r2SCAN on HSE06 geometries gives Sn on Zn's site in wurtzite ZnO in P63mc (charge +1, spin 1/2, about C3v symmetry, nucleus: Zn with 4 O at 1.94 to 2.05 Å, 3.29 Å from the atom with the most spin, mean of 3 alike) (remark: probably depends on the cell's size; the isotropic part lacks core polarization) a ⁶⁷Zn Fermi contact parameter a of 15.4 MHz and an axial hyperfine parameter b(⁶⁷Zn) (where A∥ = a + 2b) of 0.23 MHz. DD-PBE0 on HSE06 geometries predicts that W on In's site next to a vacancy of In in InGaZnO4 in P2/m (Ga and Zn ordered in rows, charge +2, spin 1, on the In site with 6 O at a mean 2.19 Å and the In site with 6 O at a mean 2.19 Å, about C2 symmetry, nucleus: Zn with 5 O at 1.95 to 2.18 Å, 2.04 Å from the atom with the most spin, mean of 2 alike) (remark: the isotropic part lacks core polarization) has a ⁶⁷Zn Fermi contact parameter a of -10.0 MHz and an axial hyperfine parameter b(⁶⁷Zn) (where A∥ = a + 2b) of 1.28 MHz.